MnIr₂Al₄ [R3̄m]
functional: MACE-MPA-0 (machine-learned potential)
remark: without LO-TO splitting
highest optical phonon frequency at Γ: 349 cm^-1

Pb₂BO₃Br [P321]
functional: MACE-MPA-0 (machine-learned potential)
remark: without LO-TO splitting
highest optical phonon frequency at Γ: 1142 cm^-1

Ca3Cr2O7 [I4/mmm]
functional: PBEsol
remark: not the ground state; without LO-TO splitting
highest optical phonon frequency at Γ: 643 cm^-1

ScCuV₂O₇ [C2]
functional: PET-OMat-S+D3(BJ) (machine-learned potential)
remark: without LO-TO splitting
highest optical phonon frequency at Γ: 893 cm^-1